Computed values

Compound	System	Method	Remark	Formation energy at the Fermi energy of the electrode, using the O<sub>2</sub> molecule as the chemical potential reference [eV]
O interstitial in an Ru(0001)-electroded amorphous HfO<sub>2</sub> stack	2.2 Å from the outermost electrode layer at interface 1, areal density 10.5×10¹³ cm⁻²	LAK	one site in one model; includes a wider rearrangement of the stack; far spins add noise; not checked against measurements	-3.46